{"formula": "CoGeZr", "sg": "Pnma, no. 62", "xc": "r2SCAN", "bulk modulus [GPa]": 149}
{"formula": "La2Pt3Si5", "sg": "Ibam", "xc": "r2SCAN", "bulk modulus [GPa]": 141}
{"formula": "Sr3Ta2O8", "sg": "C2/c", "xc": "r2SCAN", "bulk modulus [GPa]": 95}
{"formula": "SiTeS", "sg": "P21/c", "xc": "r2SCAN+rVV10", "bulk modulus [GPa]": 14}
{"formula": "Pd4SbAs", "sg": "Cmc21", "xc": "r2SCAN+rVV10", "bulk modulus [GPa]": 151}
{"formula": "GaSn2Y5", "sg": "I4/mcm, no. 140", "xc": "r2SCAN", "bulk modulus [GPa]": 62}
{"formula": "Ba2Si3O8", "sg": "P21/c", "xc": "r2SCAN+rVV10", "bulk modulus [GPa]": 66}
{"formula": "BaSr5O6", "sg": "C2/m", "xc": "r2SCAN+rVV10", "bulk modulus [GPa]": 93}
{"formula": "O9TiV3", "sg": "C2/m, no. 12", "xc": "r2SCAN+U", "bulk modulus [GPa]": 136}
{"formula": "Ba4Fe2I5Se4", "sg": "I4/m, no. 87", "xc": "r2SCAN", "bulk modulus [GPa]": 27}
{"formula": "dithorium tricarbide", "sg": "I-43d, no. 220", "xc": "r2SCAN", "bulk modulus [GPa]": 151}
{"formula": "Be5Se2Te3", "sg": "C2, no. 5", "xc": "r2SCAN+rVV10", "bulk modulus [GPa]": 68}
{"formula": "Cs3Ag3As2", "sg": "R-3m", "xc": "r2SCAN+rVV10", "bulk modulus [GPa]": 24}
{"formula": "In3Se4", "sg": "R-3m, no. 166", "xc": "r2SCAN", "bulk modulus [GPa]": 29}
{"formula": "MnTi", "sg": "Pm-3m, no. 221", "case": "NSP calculation", "xc": "r2SCAN", "bulk modulus [GPa]": 193}
{"formula": "Zr3Ge", "sg": "P42/n", "xc": "r2SCAN", "bulk modulus [GPa]": 116}
{"formula": "Mn7F16", "sg": "C2/m", "xc": "r2SCAN+U", "bulk modulus [GPa]": 80}
{"formula": "Zn3BeSe4", "sg": "I-42m", "xc": "r2SCAN+rVV10", "bulk modulus [GPa]": 71}
{"formula": "trirutile magnesium antimonate", "xc": "r2SCAN", "bulk modulus [GPa]": 187}
{"formula": "Cd2TeSe", "sg": "R3m", "xc": "r2SCAN", "bulk modulus [GPa]": 45}
{"formula": "CrGeO4", "sg": "I4_1md, no. 109", "xc": "r2SCAN+U", "bulk modulus [GPa]": 255}
{"formula": "Cs2O3Sn2", "sg": "Pnma, no. 62", "xc": "r2SCAN+rVV10", "bulk modulus [GPa]": 17}
{"formula": "Hf2N4Zr", "sg": "Cmcm, no. 63", "xc": "r2SCAN+rVV10", "bulk modulus [GPa]": 251}
{"formula": "Bi2LaMg", "sg": "P4/nmm, no. 129", "xc": "r2SCAN+rVV10", "bulk modulus [GPa]": 50}